Simulation summary

Crystal	Space group	System	Functional	Electron work function [eV]
Ag₃ZnIn₈	-	(111)-oriented film, about 11 Å thick, with tin in place of the outermost indium	r²SCAN	4.4
orthorhombic ZrMnGe (010) surface	Pnma, no. 62	7.4-Å-thick slab	PBEsol	4.0
cubic Cs₂BiF₆ (111) surface	Fm3̄m, no. 225	10.7-Å-thick slab	r²SCAN+SOC	5.5
rubidium	-	(001)-oriented film, about 11 Å thick, with indium in place of the outermost rubidium	r²SCAN	2.2
MnGaGe	I4/mmm	(001) surface, 5.7 Å film	PBEsol	4.8
orthorhombic Ti₃Ir₂NiIn₂Al (010) surface	Amm2, no. 38	19.0-Å-thick slab	r²SCAN-L	4.3
tetragonal YbNi₂P₂ (100) surface	I4/mmm, no. 139	11.5-Å-thick slab	HISS	4.1
Ti₅TaCo₆	-	(010)-oriented film, around 12 Å thick, {110} surface in the parent cubic setting	BLYP	3.2
VZrCN	R-3m	(11-20) surface, 7.7 Å film	LDA	3.6
Ca2PtP	Amm2	(010) surface, 8.6 Å film	r²SCAN	3.0
tetragonal LaCuNiGe₂ (100) surface	P4/nmm, no. 129	6.3-Å-thick slab	PBEsol	3.9
tetragonal Ti₄CuBi₂ (101) surface	I4/mcm, no. 140	8.7-Å-thick slab	LDA	4.0
orthorhombic Ti₂PtAl₃ (010) surface	Cmmm, no. 65	12.0-Å-thick slab	r²SCAN	4.1
B1 americium phosphide (110) surface	-	11.9-Å-thick slab	PBEsol+D4	3.2
MnCo4Ni4	-	(100) film, about 11 Å thick (on the ordered crystal's own axes), with Pt for the outermost Ni	vdW-DF2	5.4
cubic HfIrCoIn (110) surface	F4̄3m, no. 216	4.5-Å-thick slab	PBEsol	4.2